RuO4 adsorbed on a full inhibitor layer of acetic acid (bound by AcOH → C2H3O2* + ½ H2; 6.7 per nm²), less one molecule per cell, on bare Cu(111) surface (1.48 nm² cell) was studied in r2SCAN+rVV10 (remark: the inhibitors move aside, over an unknown barrier), where its shortest adsorbate–surface O–Cu distance (O of the adsorbate, Cu of the surface) equals 1.93 Å, its precursor Ru height relative to the top of the undisturbed layer (highest heavy atom) equals -1.1 Å and its net Bader charge of the adsorbed molecule equals -1.31 e.